First-principles data

r²SCAN+U run on BaCaF₄ (I4₁/amd, #141) finished: net magnetization = 0.00 μ_B/atom
r2SCAN run on BaCaH4 (P21/m) finished: net magnetization = 0.00 μ_B/atom
PBEsol run on Pr6Y17Mg4Pt7 (P63mc) (remark: 4f moments left out) finished: net magnetization = 0.00 μ_B/atom
r2SCAN run on Ag₂B₂MgNaPt₆ (P6/mmm, #191) finished: net magnetization = 0.00 μ_B/atom
r²SCAN+rVV10 run on LiBiO2 (Ibam) finished: net magnetization = 0.00 μ_B/atom
r2SCAN run on O₈₇Ta₁₆TeW₁₆ (R3m, #160) finished: net magnetization = 0.00 μ_B/atom
r²SCAN+rVV10 run on Ga5O6N (P63mc) finished: net magnetization = 0.00 μ_B/atom
B3LYP run on BeGe₂N₄Zn (I4̄, #82) finished: net magnetization = 0.00 μ_B/atom